Computed values

| formula | symmetry | case | method | remark | formation energy [eV atom⁻¹] |
|---|---|---|---|---|---|
| SrCoHgGa2 | P4/mmm | - | GGA-PBEsol | - | -0.3 |
| Ni7Au2 | P-31m | - | GGA-PBEsol | - | 0.1 |
| LiRuSe3 | R-3 | - | r²SCAN | - | -0.5 |
| Cs2ScAlF4Cl4 | I4/mmm | - | GGA-PBEsol | - | -2.8 |
| As2SO2 | P1 | ordered, space group P1, 56% unlike pairs | PBEsol+D3(BJ) | doubtful: it includes the strain energy of another functional's geometry | -0.7 |
| Ca3SnF2 | Cmcm | - | LDA | doubtful: it includes the strain energy of another functional's geometry | -2.5 |
| PtSe2 | P21/c | - | r2SCAN+rVV10 | - | -0.3 |
| lead thiosilicate | P2_1/m | - | PET-OMat-S (machine-learned potential) | - | -0.6 |
| Y3SnN | Pm-3m | - | SevenNet-l3i5 (machine-learned potential) | - | -1.1 |
| TaW3Co8 | P-4m2 | - | HSE | doubtful: it includes the strain energy of another functional's geometry | 0.1 |
| SrMg2Hg6 | Immm | - | SOGGA | doubtful: it includes the strain energy of another functional's geometry | -0.3 |
| Cu2HgGeTe4 | Aem2 | - | GGA-PBEsol | - | 0.0 |
| CaPb2Hf3O9 | Cmmm | - | GGA-PBEsol | - | -2.8 |
| Sc8TeO3 | I4mm | - | MACE-MPA-0 (machine-learned potential) | - | -1.6 |
| YNiPb2 | Cmcm | - | r²SCAN | - | -0.2 |
| Ru5Al3 | Cmmm | - | mBEEF | doubtful: it includes the strain energy of another functional's geometry | -0.5 |
| carbon dioxide-III | Cmce | - | LDA | doubtful: it includes the strain energy of another functional's geometry | -1.4 |
| Cs4Au2PAs | Amm2 | - | HSE | - | -0.5 |
| MgTaPt2 | Fm-3m | - | GGA-PBEsol | - | -0.6 |
| SnBiSe3 | R-3 | - | LDA | - | -0.3 |
| Mo3Ni5 | Pmm2 | - | WC | doubtful: it includes the strain energy of another functional's geometry | 0.0 |
| LiVPtCd | F-43m | - | LDA | - | -0.2 |
| Hg5ZnS2Te4 | Cm | - | LDA | doubtful: it includes the strain energy of another functional's geometry | -0.2 |
| SnGe4Si7 | P3m1 | - | rSCAN | doubtful: it includes the strain energy of another functional's geometry | 0.1 |
| Ti2RuNi2Pt5 | P4/mmm | - | r2SCAN+rVV10 | - | -0.4 |
| cesium hexafluorostannate | Fm-3m | - | TM | doubtful: it includes the strain energy of another functional's geometry | -2.9 |
| strontium pyroantimonate | Cmcm | - | GGA-PBEsol | - | -2.1 |
| ScNb3C2P2 | P3m1 | - | r2SCAN+rVV10+SOC | - | -1.0 |
| ordered Cs0.2Na0.8Cl | Immm | - | r²SCAN | - | -2.0 |
| Cu3In2Sb | P4/mmm | - | OFR2 | - | 0.2 |
| ErPSe4 | I4_1/amd | - | MACE-MPA-0 (machine-learned potential) | doubtful: it relaxed to a cell whose proportions differ from the given one's by over 8% | -0.7 |
| Zn2WMoN4 | P-6m2 | - | GGA-PBEsol | - | -0.4 |